hybrid DFT (HSE06) run on Ge4Se3S (P-1), Ir on Ge's site, an ordered alloy, on the 2i site with 1 S + 2 Se neighbours at a mean 2.53 Å finished: d_NN(Ir–Ge) at q = -2 = 2.44 Å, distance of the Ir atom from the lattice site, charge -2 = 0.88 Å, d_NN(Ir–Ge) at q = -3 = 2.40 Å, distance of the Ir atom from the lattice site, charge -3 = 0.86 Å